Calculated properties

## trigonal HfMo2N3 (space group P-3m1)
MACE-MPA-0 (machine-learned potential) results
lowest optical phonon frequency at Γ (imaginary shown as negative): -53.30 1/cm

## delta-WN (space group P-6m2), +1.6% biaxial strain in the (0001) plane, other dimensions held
DFT (PBEsol) results
lowest optical phonon frequency at Γ (imaginary shown as negative): 438.3 1/cm

## Cu5Sn3 (space group P-6m2)
SevenNet-l3i5 (machine-learned potential) results
lowest optical phonon frequency at Γ (imaginary shown as negative): -31.76 1/cm

## monoclinic Sc6AlN7 (space group C2/m)
DFT (PBE) results
lowest optical phonon frequency at Γ (imaginary shown as negative): -62.77 1/cm

## orthorhombic ordered AlP0.25As0.75 (space group Pmm2)
PET-MAD-S 1.6 (machine-learned potential) results
lowest optical phonon frequency at Γ (imaginary shown as negative): 89.51 1/cm

## rhombohedral Co2Pt2SnSb (space group R3m)
PET-OMat-S (machine-learned potential) results
lowest optical phonon frequency at Γ (imaginary shown as negative): 36.50 1/cm

## rhombohedral WNb2Mo3Co7 (space group R3m)
SevenNet-l3i5 (machine-learned potential) results
lowest optical phonon frequency at Γ (imaginary shown as negative): 72.81 1/cm

## tetragonal LiFeP (space group P4/nmm), uniaxially strained by +3% along [001]
r2SCAN meta-GGA results
lowest optical phonon frequency at Γ (imaginary shown as negative): 242.2 1/cm

## cubic AlF3, uniaxially strained by -1.5% along [001]
DFT (PBEsol) results
lowest optical phonon frequency at Γ (imaginary shown as negative): 210.1 1/cm
⟨ε∞⟩: 1.915
static refractive index n(0) averaged over directions: 1.384
refractive index difference ne − no: -0.004
expt.: unstrained AlF3 (R-3c): refractive index = 1.376

## SrCdZnAs2 (space group P3m1), +1% biaxial strain in the (0001) plane
r2SCAN+D4 results
lowest optical phonon frequency at Γ (imaginary shown as negative): 62.88 1/cm

## cubic GaB3P4 (space group P-43m)
PBE+D3(BJ) results
lowest optical phonon frequency at Γ (imaginary shown as negative): 173.4 1/cm

## Ta4CN (space group P-3)
PET-MAD-S 1.6 (machine-learned potential) results
lowest optical phonon frequency at Γ (imaginary shown as negative): 81.03 1/cm

## tetragonal ordered Sc0.5Al0.5N (space group P4/mmm)
PET-OMAD-S (machine-learned potential) results
lowest optical phonon frequency at Γ (imaginary shown as negative): 191.4 1/cm

## trigonal YSc2N3 (space group P-3m1), uniaxially strained by -2% along [0001]
DFT (PBE) results
lowest optical phonon frequency at Γ (imaginary shown as negative): 151.3 1/cm

## GaAlCO (space group P63mc), on the lattice of InAlCO
DFT (PBEsol) results
lowest optical phonon frequency at Γ (imaginary shown as negative): -67.68 1/cm

## tetragonal K5NI2 (space group P4/mmm)
SevenNet-0 (machine-learned potential) results
lowest optical phonon frequency at Γ (imaginary shown as negative): -49.32 1/cm

## LiSi2N3 (space group Cmc21)
DFT-LDA results
lowest optical phonon frequency at Γ (imaginary shown as negative): 256.1 1/cm
⟨ε∞⟩: 4.297
static refractive index n(0) averaged over directions: 2.073

## TaSiC2 (space group P63mc)
PET-OMAD-S (machine-learned potential) results
lowest optical phonon frequency at Γ (imaginary shown as negative): 56.02 1/cm

## hexagonal CaGa2P2 (space group P63/mmc), pressure: 3 GPa
r2SCAN meta-GGA results
lowest optical phonon frequency at Γ (imaginary shown as negative): 61.81 1/cm

## CuAu-ordered Ga2SbAs (space group P-4m2), +1.6% biaxial strain in the (100) plane, other dimensions held
DFT (PBEsol) results
lowest optical phonon frequency at Γ (imaginary shown as negative): 62.14 1/cm

## anti-NiAs-type NbN
DFT (PBEsol) results
lowest optical phonon frequency at Γ (imaginary shown as negative): 176.7 1/cm

## dhcp Al (space group P63/mmc), at 6 GPa
r2SCAN meta-GGA results
lowest optical phonon frequency at Γ (imaginary shown as negative): 113.0 1/cm

## orthorhombic LaZrNO2 (space group Pmma)
SevenNet-0 (machine-learned potential) results
lowest optical phonon frequency at Γ (imaginary shown as negative): -226.9 1/cm

## tetragonal ordered Sn0.0625Ge0.0625Si0.875 (space group P-42m)
DFT (PBEsol) results
lowest optical phonon frequency at Γ (imaginary shown as negative): 79.23 1/cm